## clean copper (111) surface, reaction HfCpCl3 → HfCl3* + C5H5* (HfCpCl3 = trichloro(cyclopentadienyl)hafnium) at a full inhibitor layer of acetylacetone (enol) (bound by Hacac → C5H7O2* + ½ H2; 2.7 per nm²), cell footprint 1.48 nm², gas pressure set to 10 Pa
transition-state theory on rev-vdW-DF2//r²SCAN+rVV10 results
remark: not checked against measurements; from a constrained structure, not a true saddle; the inhibitors move aside, over an unknown barrier; with estimated vibrations
Arrhenius activation energy of the reaction from the adsorbed state (250 °C): 0.99 eV
log10 of the rate constant of the reaction from the adsorbed state in s⁻¹ (250 °C): 3.6
log10 of the forward rate per site in s⁻¹, ignoring the reverse reaction (250 °C): -5.7

## the gas-phase oxygen transfer RhCl3 + N2O → RhOCl3 + N2
r²SCAN-D4//ωB97X-D3(BJ) results
remark: the same calculation in ωB97M-V missed its lab check on transition metals' reaction enthalpies; a ground state's spin is unsure
reaction enthalpy at 298 K: -135.7 kJ/mol

## Ni_Mo point defect in suspended monolayer 2H-MoS2
HSE06 results
remark: such sites, shapes and spins missed their lab check
Bader charge of the Ni atom (charge -1): 0.77 e
distance from the Ni atom to its nearest neighbour, S (charge -2): 2.36 Å
Bader charge of the Ni atom (charge -2): 0.79 e

## a Si dangling bond (backed by two N and one O) with P in place of the Si near the interface of SiO2 on Si3N4, 0.7 Å into the amorphous Si3N4 from interface 2
HSE06 results
remark: one site in one model; not checked against measurements
passivation reaction energy (negative if exothermic) exchanging atoms with black P and Si (Fermi level at mid-gap of amorphous Si3N4): 0.24 eV

## gas-phase reaction SiH3Cl → SiH2 + HCl
ωB97M-V results
remark: this method missed its lab check on main-group barriers; the saddle lies below the separated products
activation enthalpy at 298 K (one step): 302.8 kJ/mol
activation entropy at 298 K and 1 bar (one step): 17 J/(mol K)

## amorphous In-Ga-Zn oxide (In:Ga:Zn = 4:2:3), Ga atom (bonded to 4 O; 3.58 Å from the defect) at interstitial H (charge -1; as H on metal; nearest metals In at 1.9 Å, In at 2.1 Å, In at 3.0 Å, Zn at 3.3 Å and Ga at 3.6 Å)
r2SCAN results
remark: not checked against measurements; a learned potential made the glass; usually not the lowest form at this charge; without the cell's charged background, about 0.2 eV higher per unit of positive charge; with the core hole its sign may differ
initial-state Ga 1s binding-energy shift (relative to its element's mean in the defect-free film): 0.01 eV
initial-state Ga 1s binding-energy shift (relative to the same atom without the defect): -0.01 eV

## the gas-phase dissociative ionization e⁻ + InH3(py) → InH3⁺ (as loosely held pieces) + pyridine + 2 e⁻, py: pyridine
B2GP-PLYP-D3(BJ)//ωB97X-D3(BJ) results
remark: not checked against measurements
thermochemical threshold energy at 0 K: 10.35 eV

## amorphous 2:1:1 indium-gallium-zinc oxide, In atom (bonded to 6 O at 2.10 to 2.31 Å), non-defective cell, melt-quench realization 6
LAK on r²SCAN geometries results
remark: such values missed their lab check, which had only other elements; a learned potential made the glass
quadrupole coupling C_Q of ¹¹⁵In: 136 MHz

## H interstitial in 1:2:1 (In:Ga:Zn) amorphous In-Ga-Zn oxide, number of atoms: 171, sample index: 5
HSE06 + transition-state theory with r²SCAN prefactors results
remark: a learned potential made the glass; the activation energy is too high, to judge by measurements; the highest saddle's energy is only estimated
activation energy of the defect's diffusivity (charge +1, 100 to 400 °C): 1.10 eV
log10 of the diffusivity's Arrhenius prefactor in cm²/s (charge +1, 100 to 400 °C): -1.7

## organosilicate glass (SiCOH) with 25% of its bridges as Si-CH2-Si (Si32C16O48H32 model), reaction Si-C + H2 → Si-H + H-C of one molecule with one Si-C bond, search over bonds of this kind, lowest result
PBE0-D3(BJ) on r²SCAN+rVV10 geometries results
remark: the same calculation in r2SCAN+rVV10 missed its lab check on reaction energies; the glass is a bond-switching model
reaction energy (from the free gas and the empty glass, negative if favourable): -0.25 eV

## zinc-blende GeSi, interstitial P, ordered model, q = +1
PBEsol results
remark: from a small supercell, whose images affect the defect strongly
distance from P to Si (the 3 nearest Si): 2.36 Å
distance from P to Ge (the 3 nearest Ge): 2.51 Å

## amorphous In-Zn-O with In:Zn = 1:3, O atom (of a hydroxyl; neighbours Zn at 1.98 Å (which has 4 O), In at 2.17 Å (5 O), Zn at 2.33 Å (5 O); H at 0.996 Å; 1.0 Å from the defect) at interstitial H (charge +1; as a hydroxyl; nearest metals Zn at 2.5 Å, In at 2.6 Å, Zn at 2.6 Å, Zn at 2.6 Å and Zn at 2.6 Å)
r²SCAN with half a core hole results
remark: such values missed their lab check; a learned potential made the glass
shift of the onset of the O K-edge absorption (relative to the same atom without the defect): 1.96 eV
shift of the centroid of the O K-edge absorption (relative to the same atom without the defect): 1.24 eV

## bixbyite In2O3 (space group Ia-3), interstitial S, in the lowest-energy configuration along its migration path
r2SCAN results
remark: a rival form or path lies close; not checked against measurements
lowest principal value of the elastic dipole (positive if it expands the crystal) (charge +2, Fermi level at the valence band top): 14.0 eV
middle principal value of the elastic dipole (positive if it expands the crystal) (charge +2, Fermi level at the valence band top): 22.8 eV
highest principal value of the elastic dipole (positive if it expands the crystal) (charge +2, Fermi level at the valence band top): 27.8 eV

## zinc-blende AlAs (space group F-43m), Zr on Al's site, charge +1, no free-carrier scattering, 1e20 defects/cm³
r²SCAN + T-matrix and Boltzmann transport results
remark: this method missed its lab check on dopants that give free carriers; the defect's scattering is probably a little low
mean phonon-defect scattering rate (0.5 THz): 0.055 ns⁻¹
mean phonon-defect scattering rate (1 THz): 1.1 ns⁻¹
mean phonon-defect scattering rate (1.5 THz): 12 ns⁻¹
mean phonon-defect scattering rate (2 THz): 160 ns⁻¹
mean phonon-defect scattering rate (3 THz): 77 ns⁻¹
mean phonon-defect scattering rate (4 THz): 58 ns⁻¹

## low-density amorphous InGaZnO4 (5.53 g/cm³), Ga atom (with a share of the trapped electrons; neighbours O at 1.85, 1.87 and 1.90 Å; nearest metal In at 2.65 Å; 1.79 Å from the defect) at an O vacancy (charge 0; the missing O was bonded to 3 In and 1 Ga; nearest metals In at 1.7 Å, Ga at 1.8 Å, In at 2.4 Å, In at 2.6 Å and Zn at 3.3 Å)
r2SCAN results
remark: such values missed their lab check; a learned potential made the glass
quadrupole coupling C_Q of ⁷¹Ga: 9.5 MHz
field-gradient asymmetry η: 0.75

## the reaction Ta(NH3)F2* → Ta(NH3)F* + F* on N-terminated ε-TaN(10-11)
harmonic transition-state theory on rev-vdW-DF2 results
remark: this method missed its lab check on barriers
log10 of the forward rate constant in s⁻¹ (200 °C): 3.5
log10 of the forward rate constant in s⁻¹ (300 °C): 5.2
log10 of the forward rate constant in s⁻¹ (400 °C): 6.4
log10 of the backward rate constant in s⁻¹ (300 °C, per site at unit coverages): 2.7

## 4H-polytype SiC, (000-1) surface with bilayer steps, remaining dangling bonds terminated by H, reaction SiH3* + H* → SiH2* + H2(g) (elimination from an adsorbed fragment; the group's H leaves with the other site's H) at two neighbouring atoms of a step's edge (Si-SiH3 and Si-H), 2.62 nm² supercell
transition-state theory on HSE06-D3(BJ)//r²SCAN+rVV10 with a ωB97M-V cluster correction results
remark: not checked against measurements
log10 of the rate constant of crossing the barrier in s⁻¹ (1100 °C): 2.4
log10 of the rate constant of crossing the barrier in s⁻¹ (1350 °C): 4.3
log10 of the rate constant of crossing the barrier in s⁻¹ (1600 °C): 5.6

## 4-layer stack of InSe in AbbA BccB AbbA BaaB stacking, registry given bottom first, anions in caps
rev-vdW-DF2 results
remark: not checked against measurements
valence band maximum relative to the vacuum above: -5.637 eV
conduction band minimum relative to the vacuum above: -5.036 eV

## parallel bilayer of HfSe2 in AbC CaB stacking, registry given bottom first, anions in caps
LDA results
remark: not checked against measurements; rough, as the gap is nearly or fully closed
energy relative to AbC AbC stacking: 87.08 meV per unit cell
interlayer spacing between the facing atomic planes: 3.506 Å

## SiH3N(CH3)2 adsorbed on the Si-terminated (10-11) surface of hexagonal MoSi2
detailed balance with unit sticking on r²SCAN+rVV10//rev-vdW-DF2 results
remark: the same calculation in rev-vdW-DF2 missed its lab check on binding energies
log10 of the desorption rate constant in s⁻¹ (200 °C): 10.3
log10 of the desorption rate constant in s⁻¹ (300 °C): 11.5
log10 of the desorption rate constant in s⁻¹ (400 °C): 12.3

## Mo (space group Im-3m), free-standing (111) slab, 0.73 nm thick,, slab of 8 atomic layers, ordered Cl adlayer (5.8 atoms/nm²) on the top surface, 300 K, transport along [1-21]
RPBE on rescaled r²SCAN geometries results
remark: not checked against measurements
ballistic conductance per width: 5.84 G₀/nm
ballistic conductance per cross-sectional area: 0.617 ×10¹⁵ S/m²
ratio to the bulk's ballistic conductance per area: 0.510
ratio to the bulk's conductivity (at the same constant relaxation time): 0.160
ratio to the clean film's ballistic conductance (along the same crystal direction): 0.811

## α-cristobalite SiO2(101) with 4.9 single silanols per nm², surface O atom (bonded to Si, and to Hf of the adsorbate; 0.4 Å below the adsorbate-free surface's top heavy atom) beside the adsorbed product of the step Hf-O-H* + ZnEt2 → Hf-O-ZnEt* + C2H6 (earlier: HfCl4 binds at O-H and loses Cl as HCl, then H2O replaces the grafted group's Cl with OH, releasing HCl (three times)), coverage 0.61 per nm²
r²SCAN ΔSCF on r²SCAN+rVV10 geometries results
remark: its lab check passed, but had no case like this; the product may have lower forms
core-level O 1s binding energy (from the vacuum level of the adsorbate-free surface, calibrated to one measured line): 537.20 eV
core-level O 1s binding-energy shift (relative to the substrate's own line): -0.77 eV
initial-state part of the O 1s shift (relative to the substrate's own line): -0.24 eV
final-state (screening) part of the O 1s shift (relative to the substrate's own line): -0.53 eV

## interstitial H near the interface of nitrided SiO2 on 4H-SiC(11-20), 5.5 Å into the amorphous SiO2 from interface 1, bonded to 1 O at charge +1, bonded to 1 Si at charge -1
r2SCAN results
remark: one site in one model; its depth differs with its charge; the same calculation in HSE06 missed its lab check
effective correlation energy U (charge 0): -1.25 eV

## Al2O3 on Al0.25Ga0.75N(0001), model's 22 Al atoms bonded to five O in the amorphous Al2O3 in a stack
PBEsol on HSE06 geometries results
remark: atoms' shifts narrowly missed their lab check; one small model of the interface; the glass has partly ordered; the frozen core made Al's shifts 12% off in test molecules; includes this model's interface dipole
mean initial-state Al 2p binding-energy shift (relative to the mean line inside the Al0.25Ga0.75N): 0.52 eV
lowest initial-state Al 2p binding-energy shift (relative to the mean line inside the Al0.25Ga0.75N): -0.19 eV
highest initial-state Al 2p binding-energy shift (relative to the mean line inside the Al0.25Ga0.75N): 1.24 eV

## pristine (010) facet of Pnma NiSi (smallest lattice constant b), surface Si atom (bonded to H, 4 Ni and Si; 0.1 Å above the adsorbate-free surface's top heavy atom) beside reacted H2S (split into SH (on Si) and H (on Si)), adsorbate coverage of 0.89 per nm²
RPBE ΔSCF on r²SCAN+rVV10 geometries results
remark: its lab check passed, but had no case like this; the thin slab distorts; the surface is metastable, as it has a lower form; other products may be lower
core-level Si 2p3/2 binding energy (from the Fermi level, calibrated to one measured line): 99.23 eV
core-level Si 2p3/2 binding-energy shift (relative to the substrate's own line): -0.45 eV

## missing O atom near the interface of amorphous HfO2 with amorphous InGaZn4O7, depth in a-InGaZn4O7 = 1.8 Å, relative to interface 1
TASK results
remark: one site in one model; one charge is only metastable; the glass itself may hold the carrier; a lower structure may be missing; the same calculation in HSE06 missed its lab check
transition level above valence band of amorphous InGaZn4O7 (+2/0): 2.34 eV

## the reaction CH3CH* + O* → CH2CH* + OH* on Ru(10-11)
optB88-vdW//rev-vdW-DF2 results
remark: not checked against measurements
reaction energy (each species adsorbed separately): 0.36 eV

## HF-mediated Si–N bond cleavage in the Si(NH2)3-NHSi(OH)3 cluster model of SiN_x in water, 3 added explicit waters, c(etchant) = 1 mol/L, along the associative path
ωB97M-V/SMD//B3LYP-D4 results
remark: this method missed its lab check
Gibbs energy of the third intermediate relative to the separated reactants (adduct, 25 °C): -17.2 kJ/mol
Gibbs energy of the fourth transition state relative to the separated reactants (Si-N breaks, 25 °C): -14.5 kJ/mol
Gibbs energy of the product complex relative to the separated reactants (25 °C): -92.3 kJ/mol

## amorphous 1:3:2 indium-gallium-zinc oxide, O atom (bonded to 1 In and 3 Zn; 2.99 Å from the defect) at an O vacancy holding one H (charge -1; as H on metal; the missing O was bonded to 2 In and 1 Ga; nearest metals Ga at 1.8 Å, In at 1.8 Å, In at 2.0 Å, Ga at 3.2 Å and Ga at 3.2 Å)
r2SCAN results
remark: such values missed their lab check; a learned potential made the glass; it may ionize in a larger cell; metals trap two of the electrons, and in HSE06 such forms are almost never as stable as charge +1
quadrupole coupling C_Q of ¹⁷O: -2.55 MHz
field-gradient asymmetry η: 0.22

## fcc Cs, at the r2SCAN equilibrium geometry
r²SCAN + Boltzmann transport with a constant mean free path results
remark: this method missed its lab check
ordinary weak-field Hall coefficient at 295 K (negative if electron-like): -7.61 ×10⁻¹⁰ m³/C

## graphene with an adsorbed Ru_5 cluster, without surface reaction
PBEsol results
remark: the same calculation in r2SCAN+rVV10 missed its lab check; the program warned about an electronic state
energy of the heaped or upright form less the flat-lying form: -1.56 eV

## amorphous 4:1:1 indium-gallium-zinc oxide, O atom (bonded to 4 In; 2.81 Å from the defect) at interstitial H (charge -1; as H on metal; nearest metals In at 1.9 Å, In at 2.0 Å, Ga at 2.8 Å, In at 3.0 Å and In at 3.1 Å)
r2SCAN results
remark: not checked against measurements; a learned potential made the glass; usually not the lowest form at this charge; without the cell's charged background, about 0.2 eV higher per unit of positive charge; with the core hole its sign may differ
initial-state O 1s binding-energy shift (relative to its element's mean in the defect-free film): -0.40 eV
initial-state O 1s binding-energy shift (relative to the same atom without the defect): -0.13 eV